Calculated properties

PET-MAD-S 1.6 (machine-learned potential) predicts that Janus PtSSe (P3m1) (remark: doubtful: it includes the strain energy of another functional's geometry) has an energy of formation of -0.43 eV/atom.
WC gives Pb3Sn2Se2Te3 (Imm2) (remark: doubtful: it includes the strain energy of another functional's geometry) an energy of formation of -0.39 eV/atom.
LDA predicts that a freestanding sheet of rhombohedral ZnIn2S4 (R3m) (1 layer) (remark: doubtful: it includes the strain energy of another functional's geometry) has an energy of formation of -0.63 eV/atom.
rev-vdW-DF2 predicts that a freestanding sheet of TiSnS2Se2 (Cm) (1 layer) has an energy of formation of -0.73 eV/atom.
LDA predicts that Y2Sc2In3N7 (Imm2) (remark: doubtful: it includes the strain energy of another functional's geometry) has an energy of formation of -1.43 eV/atom.
SevenNet-l3i5 (machine-learned potential) predicts that MoSi2C3 (Imm2) has an energy of formation of 0.16 eV/atom.
r2SCAN predicts that GeSi9 (Cm) has an energy of formation of 0.00 eV/atom.
LDA gives a sheet of HfZrSeS3O2 an energy of formation of -1.70 eV/atom.